## Ba2NiAs2 in C2/m
r²SCAN+rVV10 results
unscreened intraband plasma energy: 1.97 eV
lowest principal unscreened plasma frequency: 0.79 eV
energy of the lowest plasmon mode: 11.45 eV
solar absorptance α_s (opaque): 61 %
daylight transmission at 10 nm thickness: 42 %
energy width ΔE of the hyperbolic window: 0.30 eV

## Sr2Mg2Zn in C2/c
r²SCAN results
unscreened intraband plasma energy: 3.21 eV
lowest principal unscreened plasma frequency: 2.19 eV
energy of the lowest plasmon mode: 9.46 eV
plasmonic figure of merit −ε′/ε″ at 633 nm: 0.89
solar absorptance α_s (opaque): 30 %
daylight transmission at 10 nm thickness: 39 %

## Ca3Mg2Ni7 in R-3m
r²SCAN results
unscreened intraband plasma energy: 2.66 eV
lowest principal unscreened plasma frequency: 2.33 eV
energy of the lowest plasmon mode: 10.38 eV
plasmonic figure of merit −ε′/ε″ at 633 nm: 0.42
solar absorptance α_s (opaque): 38 %
daylight transmission at 10 nm thickness: 31 %

## Y2NiRh2 in Immm
r²SCAN results
unscreened intraband plasma energy: 3.34 eV
lowest principal unscreened plasma frequency: 2.95 eV
energy of the lowest plasmon mode: 9.64 eV
solar absorptance α_s (opaque): 42 %
daylight transmission at 10 nm thickness: 21 %
energy width ΔE of the hyperbolic window: 0.00 eV

## ScWTcOs in F-43m
r²SCAN results
unscreened intraband plasma energy: 3.26 eV
energy of the lowest plasmon mode: 15.87 eV
solar absorptance α_s (opaque): 42 %
daylight transmission at 10 nm thickness: 9 %
interband ε_2 averaged over 800–2500 nm: 30

## Y4AlSe3 in Cmmm
r²SCAN+rVV10 results
unscreened intraband plasma energy: 3.57 eV
lowest principal unscreened plasma frequency: 3.32 eV
energy of the lowest plasmon mode: 12.17 eV
plasmonic figure of merit −ε′/ε″ at 633 nm: 0.01
solar absorptance α_s (opaque): 54 %
daylight transmission at 10 nm thickness: 46 %

## Ca2RhIr3As4 in P-4m2
r²SCAN results
unscreened intraband plasma energy: 3.63 eV
lowest principal unscreened plasma frequency: 1.56 eV
energy of the lowest plasmon mode: 19.75 eV
plasmonic figure of merit −ε′/ε″ at 633 nm: 0.33
solar absorptance α_s (opaque): 45 %
daylight transmission at 10 nm thickness: 36 %

## Pr3AlN in Pm-3m
r²SCAN+rVV10 results
unscreened intraband plasma energy: 3.28 eV
energy of the lowest plasmon mode: 11.72 eV
onset of interband transitions: 0.60 eV
solar absorptance α_s (opaque): 49 %
daylight transmission at 10 nm thickness: 19 %
interband ε_2 averaged over 800–2500 nm: 13

## Ca2GaSbP in P21/m
r²SCAN+rVV10 results
unscreened intraband plasma energy: 2.12 eV
lowest principal unscreened plasma frequency: 1.49 eV
energy of the lowest plasmon mode: 13.53 eV
solar absorptance α_s (opaque): 66 %
daylight transmission at 10 nm thickness: 42 %
energy width ΔE of the hyperbolic window: 0.04 eV

## Pd3PtAu4 in I4/mmm
r²SCAN results
unscreened intraband plasma energy: 6.35 eV
lowest principal unscreened plasma frequency: 5.98 eV
plasmonic figure of merit −ε′/ε″ at 633 nm: 0.53
solar absorptance α_s (opaque): 33 %
daylight transmission at 10 nm thickness: 29 %
energy width ΔE of the hyperbolic window: 0.00 eV

## Ru5GaAl6 in Immm
r²SCAN results
unscreened intraband plasma energy: 3.45 eV
lowest principal unscreened plasma frequency: 2.64 eV
energy of the lowest plasmon mode: 22.53 eV
solar absorptance α_s (opaque): 47 %
daylight transmission at 10 nm thickness: 26 %
energy width ΔE of the hyperbolic window: 0.00 eV

## Ba3Au4Ga2 in C2/m
r²SCAN results
unscreened intraband plasma energy: 3.50 eV
lowest principal unscreened plasma frequency: 3.01 eV
energy of the lowest plasmon mode: 7.31 eV
plasmonic figure of merit −ε′/ε″ at 633 nm: 0.78
solar absorptance α_s (opaque): 40 %
daylight transmission at 10 nm thickness: 45 %

## CaPdPtSi2 in I-4m2
r²SCAN results
unscreened intraband plasma energy: 5.22 eV
energy of the lowest plasmon mode: 16.25 eV
plasmonic figure of merit −ε′/ε″ at 633 nm: 0.71
solar absorptance α_s (opaque): 36 %
daylight transmission at 10 nm thickness: 45 %
energy width ΔE of the hyperbolic window: 0.00 eV

## Mg3Ru2RhSn3 in P-62m
r²SCAN results
unscreened intraband plasma energy: 3.56 eV
lowest principal unscreened plasma frequency: 3.09 eV
energy of the lowest plasmon mode: 16.71 eV
plasmonic figure of merit −ε′/ε″ at 633 nm: 0.04
solar absorptance α_s (opaque): 45 %
daylight transmission at 10 nm thickness: 36 %

## Ti6C2O2N in C2/m
r²SCAN results
unscreened intraband plasma energy: 3.57 eV
lowest principal unscreened plasma frequency: 2.62 eV
energy of the lowest plasmon mode: 13.38 eV
plasmonic figure of merit −ε′/ε″ at 633 nm: 0.30
solar absorptance α_s (opaque): 39 %
daylight transmission at 10 nm thickness: 29 %

## Cu2Au8Sn in C2/m
r²SCAN results
unscreened intraband plasma energy: 6.38 eV
lowest principal unscreened plasma frequency: 6.21 eV
plasmonic figure of merit −ε′/ε″ at 633 nm: 1.3
solar absorptance α_s (opaque): 25 %
daylight transmission at 10 nm thickness: 35 %
energy width ΔE of the hyperbolic window: 0.00 eV